{"formula": "ordered Hg0.2Zn0.8S0.4Te0.6", "sg": "R3m", "xc": "r2SCAN", "volume [Å³ per atom]": 26.1}
{"formula": "Ru6TaW", "sg": "P4/mmm", "case": "neutral tantalum on the tungsten site (Ta_{W}), simulation box of 32 atoms", "xc": "r2SCAN", "mean outward shift of the defect site's first shell of neighbours [Å]": 0.029, "largest shift of a host atom [Å]": 0.030}
{"formula": "BaS3Sn", "sg": "C2/m", "xc": "HSE06", "mean distance from Sn to its 4 nearest neighbours [Å]": 2.398}
{"formula": "As5Ga6P", "sg": "C2", "xc": "PBEsol", "hole mass (harmonic mean over directions) [m_e]": 0.094, "shear modulus (Hill average) [GPa]": 44.81, "Young's modulus (Hill average) [GPa]": 111.3, "Poisson's ratio (Hill average)": 0.242, "Vickers hardness (empirical estimate) [GPa]": 6.766}
{"formula": "NTi3Zr", "sg": "Pm-3m", "case": "neutral titanium vacancy defect (Vac_{Ti}), supercell size: 40 atoms, reference: pure elements", "xc": "r2SCAN", "remark": "doubtful", "formation energy [eV]": 3.38}
{"formula": "ordered TiSnS0.5Se3.5", "sg": "Cm", "case": "atomically thin sheet, 1-layer slab", "xc": "r2SCAN", "density of states within about 0.2 eV of the Fermi level [states/eV per atom]": 0.169}
{"formula": "AlSr6Zn5", "sg": "Cmmm", "xc": "PET-OMAD-S (machine-learned potential)", "volume [Å³ per atom]": 28.3}
{"formula": "HfO7Si2V", "sg": "C2", "case": "neutral helium interstitial defect (He_{i}), simulation box of 33 atoms", "xc": "r2SCAN+D3(BJ)-ATM", "net spin moment of the cell [μB]": 9, "largest spin moment on one atom [μB]": 2.392}
{"formula": "RuTa3", "sg": "Fm-3m", "case": "iron dopant on a ruthenium site (Fe_{Ru}), site fraction 1/8", "xc": "PBEsol", "substitution energy [eV]": 0.87}
{"formula": "AlCoTi", "sg": "P63/mmc", "case": "(10-10) facet, 7.2 Å thin film", "xc": "HSE06", "theoretical band gap [eV]": 0.00}
{"formula": "Ag3Ga4InSr2", "sg": "P-4m2", "case": "neutral indium interstitial (In_{i}), simulation box of 30 atoms", "xc": "rev-vdW-DF2", "density of states within about 0.4 eV of the Fermi level [states/eV per atom]": 0.393}
{"formula": "Al2NbTi", "sg": "P4/mmm", "xc": "r2SCAN", "lattice constant a [Å]": 3.990, "lattice constant c [Å]": 4.089}
{"formula": "MnCo4", "sg": "I4/m", "case": "(101) surface, 8.7 Å film", "xc": "MEAM (force field)", "surface energy [J/m²]": 1.97}
{"formula": "Ti3VMoC5", "sg": "Cm", "xc": "HSE06", "theoretical band gap [eV]": 0.00}
{"formula": "CuAl3", "sg": "I4/mmm", "case": "Cd substituting for Al (site 1 of 2), 1 in 24", "xc": "HSE06", "density of states within about 0.4 eV of the Fermi level [states/eV per atom]": 0.315}
{"formula": "FeGeOSe", "sg": "Pca21", "xc": "HSEsol", "remark": "not the ground state", "theoretical band gap [eV]": 1.35}
{"formula": "CeNiZn", "sg": "P-62m", "case": "neutral nickel vacancy defect (Vac_{Ni}) (6-fold site), simulation box of 27 atoms", "xc": "r2SCAN", "density of states within about 0.4 eV of the Fermi level [states/eV per atom]": 1.913}
{"formula": "GeMnNb2", "sg": "Ama2", "xc": "PBEsol", "bulk modulus [GPa]": 208}
{"formula": "LiBa2AgP2", "sg": "P-6m2", "case": "(11-20) surface, 6.7 Å film", "xc": "rev-vdW-DF2", "remark": "doubtful: it includes the strain energy of another functional's geometry", "surface energy [J/m²]": 0.90}
{"formula": "La2Au4GaSi3", "sg": "P-4m2", "xc": "HSE06", "density of states within about 0.4 eV of the Fermi level [states/eV per atom]": 0.284}
{"formula": "Ca2Zn4AlGe3", "sg": "P-4m2", "case": "Cd substituting for Zn (site 3 of 3), 1 in 16", "xc": "r2SCAN", "lattice constant a [Å]": 4.188, "lattice constant c [Å]": 10.91, "mean distance from the doped site to its 5 nearest neighbours [Å]": 2.676, "change in volume per atom [%]": 1.362}
{"formula": "As6BiK3Se12", "sg": "P-3", "case": "neutral hydrogen interstitial defect (H_{i}), simulation box of 44 atoms", "xc": "HSE06", "theoretical widest gap near the Fermi level [eV]": 1.040, "theoretical gap between filled and empty levels [eV]": 0.613, "net spin moment of the cell [μB]": 1, "largest spin moment on one atom [μB]": 0.232}
{"formula": "Ge4Pd2Sc3", "sg": "C2/m", "case": "aluminum dopant on a germanium site (Al_{Ge}) (9-fold site), site fraction 1/12", "xc": "r2SCAN", "substitution energy [eV]": 0.26}
{"formula": "AsCuSr", "sg": "P63/mmc", "case": "tin dopant on an arsenic site (Sn_{As}), with 6.25% tin", "xc": "r2SCAN", "lattice constant a [Å]": 4.256, "lattice constant c [Å]": 8.642, "mean distance from the doped site to its 3 nearest neighbours [Å]": 2.559, "change in volume per atom [%]": 1.293}
{"formula": "IGZO", "sg": "R3m", "case": "iridium dopant on a gallium site (Ir_{Ga}), site fraction 1/4", "xc": "HSE06", "remark": "doubtful", "theoretical widest gap near the Fermi level [eV]": 1.520, "experimental value": "undoped InGaZnO4 (phase not stated): band gap = 3.4 eV"}
{"formula": "Al2Nb2Ti3", "sg": "R-3m", "case": "(0001) facet, 13.3 Å thin film", "xc": "HSE06", "work function [eV]": 3.05}
{"formula": "K3NaAu2Sb2", "sg": "Pm", "case": "Cd substituting for Au, 1 in 8", "xc": "r2SCAN+rVV10+SOC", "remark": "doubtful: it includes the strain energy of another functional's geometry", "substitution energy [eV]": 0.72}
{"formula": "Ni2PdSe2", "sg": "C2/m", "case": "platinum dopant on a nickel site (Pt_{Ni}), site fraction 1/16", "xc": "PBEsol", "density of states within about 0.4 eV of the Fermi level [states/eV per atom]": 0.747}
{"formula": "bismuth bromide", "sg": "R-3", "xc": "rVV10", "shear modulus (Hill average) [GPa]": 6.31, "Young's modulus (Hill average) [GPa]": 16.37, "elastic constant C11 [GPa]": 23.42, "elastic constant C12 [GPa]": 10.61, "elastic constant C13 [GPa]": 7.90, "elastic constant C33 [GPa]": 21.48}
{"formula": "AsCu3S4", "sg": "P-43m", "case": "indium dopant on an arsenic site (In_{As}), site fraction 1/4", "xc": "HSE06", "density of states within about 0.4 eV of the Fermi level [states/eV per atom]": 0.328}
{"formula": "BrMnSbSe2", "sg": "Pnma", "xc": "HISS", "remark": "not the ground state", "theoretical band gap [eV]": 2.07}
{"formula": "CeCoGe3", "sg": "I4mm", "xc": "HSE06", "density of states within about 0.2 eV of the Fermi level [states/eV per atom]": 0.440}